Simulation summary

| formula | symmetry | system | method | remark | substitutional energy [eV] |
|---|---|---|---|---|---|
| PdIrHf₄ | P4/mcc | Pt dopant on a Pd site (PtPd), site fraction 1/4 | PET-OMat-S (machine-learned potential) | - | -0.9 |
| Al₃Pt₂ | P3̄m1 | vanadium dopant on an Al site (11-fold site), site fraction 1/27 | DFT-LDA | doubtful: it includes the strain energy of another functional's geometry | 2.1 |
| Zr4Ta2C5 | C2/m | S substituting for C (site 2 of 3), 1 in 15 | r²SCAN+SOC | doubtful: it includes the strain energy of another functional's geometry | -0.1 |
| gupeiite (Fe₃Si) | - | As dopant on a Fe site (AsFe) (next to 4 Fe and 4 Si), site fraction 1/24 | GGA-PBEsol | - | 2.3 |
| TaSnPtS6 | P1 | Nb substituting for Ta, 1 in 4 | optB88-vdW | doubtful: it includes the strain energy of another functional's geometry | -0.2 |
| Cd5Zn3S7Se | P3m1 | I substituting for S (site 5 of 7), 1 in 21 | r²SCAN+rVV10 | - | 1.8 |
| K3CrO8 | I-42m | Rb substituting for K (12-fold site), 1 in 6 | GGA-PBEsol | - | 0.1 |
| Ruddlesden–Popper V₂Sr₃O₇ | - | As dopant on an O site (As_O) (site 2 of 3), site fraction 1/28 | r2SCAN meta-GGA | doubtful: the cells may be in different spin or electronic states, so their differences needn't come from the stated change | 5.6 |
| 4H-SnS₂ | P6₃mc | Cd dopant on a Sn site (CdSn), site fraction 1/18 | PET-OMat-S+D3(BJ) (machine-learned potential) | - | 1.9 |
| Al₅In₂As₆Sb | Cm | Sn dopant on an Al site (SnAl) (site 1 of 5), site fraction 1/10 | HSE06 hybrid DFT | - | 1.9 |
| Al₃Sc₅ | C2/m | Zn dopant on an Al site (ZnAl) (next to 12 Sc), site fraction 1/12 | PET-OMat-S (machine-learned potential) | - | 0.5 |
| PtS | P4₂/m | Ag dopant on a Pt site (AgPt) (site 2 of 3), site fraction 1/16 | r²SCAN+rVV10 | - | 1.0 |
| CsYbCl3 | R-3m | Rb substituting for Cs, 1 in 7 | GGA-PBEsol | - | 0.3 |
| BaHOI | Pnma | Rb dopant on a Ba site (RbBa), site fraction 1/8 | r²SCAN+D3(BJ)-ATM | - | 4.7 |
| Co2NiCuAl4 | Amm2 | Ga substituting for Al (site 1 of 2), 1 in 16 | PET-OMat-S (machine-learned potential) | - | 0.6 |
| Y₂H₂ClI₃ | P3m1 | Se dopant on a Cl site (SeCl), site fraction 1/4 | PET-OMat-S+D3(BJ) (machine-learned potential) | - | 2.0 |